Simulation summary

When the reaction O-SiH2Me* + H2O → O-SiHMe(OH)* + H2 (co-reactant's ligand exchange; following O-H* + SiH3Me → O-SiH2Me* + H2; the grafted Si is bonded to one O of the surface) on α-cristobalite SiO2(101) with 4.9 single silanols per nm² (1.63 nm² cell) is calculated with transition-state theory on HSE06-D3(BJ)//r2SCAN+rVV10 with a ωB97M-V cluster correction (remark: r2SCAN+rVV10 missed its lab check on barriers), the lg(r/s⁻¹) per vacant site for reaction from the gas phase at 100 °C and 1 Torr is -10.9, the lg(r/s⁻¹) per vacant site for reaction from the gas phase at 200 °C and 1 Torr is -8.7, the lg(r/s⁻¹) per vacant site for reaction from the gas phase at 300 °C and 1 Torr is -7.2, the lg(r/s⁻¹) per vacant site for reaction from the gas phase at 400 °C and 1 Torr is -6.2, the log10 of the rate constant (s⁻¹) for reaction from the adsorbed state at 100 °C is -8.5 and the log10 of the rate constant (s⁻¹) for reaction from the adsorbed state at 200 °C is -4.6.